DFT results

Q: What does r2SCAN meta-GGA give for a (110) slab of Y5Rh4Ir (space group P4/mmm, #123) (terminated by Y5Rh4Ir over Y5Rh4Ir)?
A: The work function is 3.61 eV.

Task: estimate the r2SCAN meta-GGA result for the (0001) surface of LuBiO2 (space group R-3m) (ending in O over Lu).
Answer: work function 7.02 eV

Q: What does r2SCAN meta-GGA give for the (101) surface of CaFe4Al8 (space group I4/mmm) (ending in CaFe2Al2 over Al)?
A: The work function is 3.64 eV.

Q: What does r2SCAN meta-GGA give for the (20-1) surface of ScZr5N4 (space group C2/m) (ending in Zr over Zr and 2 N)?
A: The work function is 3.39 eV.

Task: estimate the r2SCAN meta-GGA result for a (0001) slab of NiPdAs (space group P-62m, #189) (terminated by Ni3As2 over Pd3As).
Answer: work function 5.08 eV

Q: What does r2SCAN meta-GGA give for a (110) slab of TiTaO4 (space group Cmmm, #65) (terminated by O over Ta)?
A: The work function is 3.79 eV.

Task: estimate the r2SCAN meta-GGA result for a (100) slab of CaPtSi (space group Pnma, #62) (terminated by Ca over Si).
Answer: work function 2.34 eV

Q: What does r2SCAN meta-GGA give for a (130) slab of Sc4TeS2 (space group Cmcm, #63) (terminated by Te over Sc)?
A: The work function is 3.05 eV.

Q: What does r2SCAN meta-GGA give for a (10-11) slab of Mn3Nb(PO4)6 (space group R3, #146) (terminated by O (out of 3 O) over Mn, P (out of PO) and O) (remark: The work function lies outside the usual range, so it may be wrong)?
A: The work function is 6.81 eV.

Q: What does r2SCAN meta-GGA give for a (001) slab of Ta5Nb4Fe (space group P4/mmm, #123) (terminated by Ta over Nb, Ta and Fe)?
A: The work function is 3.68 eV.

Q: What does r2SCAN meta-GGA give for a (112) slab of HoNi2B2C (space group I4/mmm, #139) (terminated by B over HoNi2C)?
A: The work function is 4.09 eV.

Q: What does r2SCAN meta-GGA give for a (100) slab of AuSn2 (space group Pbca, #61) (terminated by Sn over Sn and Au)?
A: The work function is 4.39 eV.

Q: What does r2SCAN meta-GGA give for a (111) slab of C15b Laves phase CaMgNi4 (terminated by a half-occupied layer of Ni over Ca)?
A: The work function is 2.70 eV.

Task: estimate the r2SCAN meta-GGA result for the (011) surface of Ca2AuZn (space group Amm2) (ending in half a plane of Ca over Zn).
Answer: work function 3.01 eV

Task: estimate the r2SCAN meta-GGA result for a (10-10) slab of ψ-Au3In2 (terminated by a half-occupied layer of AuIn over AuIn).
Answer: work function 4.37 eV

Q: What does r2SCAN meta-GGA give for a (10-11) slab of TaNbInC (space group P-6m2, #187) (terminated by In over Ta)?
A: The work function is 4.00 eV.

Q: What does r2SCAN meta-GGA give for a (111) slab of Ni2TiAl (space group Fm-3m, #225) (terminated by Ti over Ni)?
A: The work function is 2.82 eV.

Q: What does r2SCAN meta-GGA give for the (0001) surface of BaLaPd4Sn2 (space group P-6m2) (ending in Pd over Sn)?
A: The work function is 4.53 eV.

Q: What does r2SCAN meta-GGA give for a (001) slab of CaCuIn2 (space group Cmcm, #63) (terminated by CaCu over In)?
A: The work function is 2.70 eV.

Task: estimate the r2SCAN meta-GGA result for the (101) surface of Sc2Co (space group I4/mcm) (ending in half a plane of Co over Sc).
Answer: work function 2.81 eV

Task: estimate the r2SCAN meta-GGA result for a (10-11) slab of Nb2GaC (space group R3m, #160) (terminated by Nb over Ga).
Answer: work function 3.68 eV

Task: estimate the r2SCAN meta-GGA result for a (10-11) slab of covellite CuS (space group P63/mmc, #194) (terminated by Cu (out of CuS) over Cu, CuS2, CuS2, Cu, CuS and CuS).
Answer: work function 5.14 eV

Task: estimate the r2SCAN meta-GGA result for a (110) slab of BaZn13 (space group Fm-3c, #226) (terminated by a half-occupied layer of BaZn over Zn).
Answer: work function 3.47 eV

Q: What does r2SCAN meta-GGA give for a (011) slab of SrMg5Ga2 (space group Immm, #71) (terminated by Sr over Mg)?
A: The work function is 2.47 eV.